r2SCAN meta-GGA run on TlSnF7 (space group P21/c) finished: electrons per atom (filled shells, Tl 6s) = 0.6, band centre from the valence band top (filled shells, Tl 6s) = -4.56 eV, electrons per atom (filled shells, Tl 6p) = 0.5, band centre from the valence band top (filled shells, Tl 6p) = -2.48 eV, electrons per atom (filled shells, Sn 5s) = 0.5, band centre from the valence band top (filled shells, Sn 5s) = -5.30 eV
r2SCAN meta-GGA run on Sc₈CP₃S₄ (space group #166) finished: electrons per atom (filled shells, S 3p) = 4.8, band centre from the Fermi level (filled shells, S 3p) = -4.97 eV
r2SCAN meta-GGA run on barium zinc oxysulfide (space group #156) finished: electrons per atom (filled shells, Ba 5p) = 5.8, band centre from the valence band top (filled shells, Ba 5p) = -10.77 eV, electrons per atom (filled shells, Zn 3d) = 10, band centre from the valence band top (filled shells, Zn 3d) = -5.49 eV, electrons per atom (filled shells, O 2p) = 5.4, band centre from the valence band top (filled shells, O 2p) = -1.30 eV
r2SCAN meta-GGA run on La2YCu9 (space group R-3m) finished: electrons per atom (filled shells, Cu 3d) = 9.7, band centre from the Fermi level (filled shells, Cu 3d) = -3.22 eV
r2SCAN+U run on MgFe3(P2O7)2 (space group P21/c) finished: electrons per atom (filled shells, Fe 3d) = 6.2, band centre from the valence band top (filled shells, Fe 3d) = -3.52 eV, electrons per atom (filled shells, P 3p) = 1.0, band centre from the valence band top (filled shells, P 3p) = -6.96 eV, electrons per atom (filled shells, O 2p) = 5.0, band centre from the valence band top (filled shells, O 2p) = -4.82 eV
r2SCAN meta-GGA run on Sc-Pd-Au-Sn compound ScPdAuSn (space group #216) finished: electrons per atom (filled shells, Sc 3d) = 1.9, band centre from the Fermi level (filled shells, Sc 3d) = -2.57 eV, electrons per atom (filled shells, Pd 4d) = 9.4, band centre from the Fermi level (filled shells, Pd 4d) = -3.19 eV, electrons per atom (filled shells, Au 5d) = 9.6, band centre from the Fermi level (filled shells, Au 5d) = -5.43 eV
r2SCAN meta-GGA run on Y-Sc compound Y₂Sc (space group #139) finished: electrons per atom (filled shells, Y 4d) = 2.2, band centre from the Fermi level (filled shells, Y 4d) = -0.93 eV, electrons per atom (filled shells, Sc 3d) = 1.7, band centre from the Fermi level (filled shells, Sc 3d) = -0.81 eV
r2SCAN+rVV10 run on Cs4AuH2Cl (space group P2/m) finished: electrons per atom (filled shells, Cs 5p) = 6.0, band centre from the valence band top (filled shells, Cs 5p) = -8.20 eV, electrons per atom (filled shells, Au 5d) = 9.9, band centre from the valence band top (filled shells, Au 5d) = -2.04 eV, electrons per atom (filled shells, H 1s) = 1.6, band centre from the valence band top (filled shells, H 1s) = -0.33 eV
r2SCAN meta-GGA run on SrMnPdAs₂ (strontium manganese palladium arsenide) (space group #119) finished: electrons per atom (filled shells, Mn 3d) = 5.6, band centre from the Fermi level (filled shells, Mn 3d) = -3.24 eV, electrons per atom (filled shells, Pd 4d) = 9.3, band centre from the Fermi level (filled shells, Pd 4d) = -3.33 eV, electrons per atom (filled shells, As 4s) = 1.7, band centre from the Fermi level (filled shells, As 4s) = -11.35 eV
r2SCAN+U run on CuAt2O6 (space group P21) finished: electrons per atom (filled shells, Cu 3d) = 9.1, band centre from the valence band top (filled shells, Cu 3d) = -3.12 eV, electrons per atom (filled shells, At 6p) = 2.0, band centre from the valence band top (filled shells, At 6p) = -5.22 eV, electrons per atom (filled shells, O 2p) = 4.9, band centre from the valence band top (filled shells, O 2p) = -2.55 eV
r2SCAN+U run on AlCrMoO₆ (aluminum chromium molybdenum oxide) (space group #102) finished: electrons per atom (filled shells, O 2p) = 4.9, band centre from the valence band top (filled shells, O 2p) = -3.67 eV
r2SCAN meta-GGA run on Nb3Mo3AlSn (space group R3) finished: electrons per atom (filled shells, Nb 4d) = 4.3, band centre from the Fermi level (filled shells, Nb 4d) = -1.98 eV, electrons per atom (filled shells, Mo 4d) = 5.3, band centre from the Fermi level (filled shells, Mo 4d) = -1.95 eV, electrons per atom (filled shells, Al 3p) = 2.2, band centre from the Fermi level (filled shells, Al 3p) = -2.51 eV
r2SCAN meta-GGA run on Li-Rh-Ga compound LiRhGa₅ (space group #123) finished: electrons per atom (filled shells, Rh 4d) = 8.4, band centre from the Fermi level (filled shells, Rh 4d) = -3.04 eV, electrons per atom (filled shells, Ga 4s) = 1.1, band centre from the Fermi level (filled shells, Ga 4s) = -6.52 eV, electrons per atom (filled shells, Ga 4p) = 2.0, band centre from the Fermi level (filled shells, Ga 4p) = -3.88 eV
r2SCAN meta-GGA run on Ta-Nb-Mo compound TaNb₅Mo₆ (space group #71) finished: electrons per atom (filled shells, Ta 5d) = 3.9, band centre from the Fermi level (filled shells, Ta 5d) = -2.10 eV, electrons per atom (filled shells, Nb 4d) = 4.2, band centre from the Fermi level (filled shells, Nb 4d) = -2.10 eV, electrons per atom (filled shells, Mo 4d) = 5.3, band centre from the Fermi level (filled shells, Mo 4d) = -2.00 eV
r2SCAN meta-GGA run on hemimorphite (Zn₄Si₂O₇(OH)₂·H₂O) finished: electrons per atom (filled shells, O 2p) = 5.3, band centre from the valence band top (filled shells, O 2p) = -2.88 eV
r2SCAN+U run on BaGdCo₂O₅ (barium gadolinium cobalt oxide) (space group #123) finished: electrons per atom (filled shells, Co 3d) = 7.1, band centre from the Fermi level (filled shells, Co 3d) = -3.32 eV, electrons per atom (filled shells, O 2p) = 5.1, band centre from the Fermi level (filled shells, O 2p) = -2.91 eV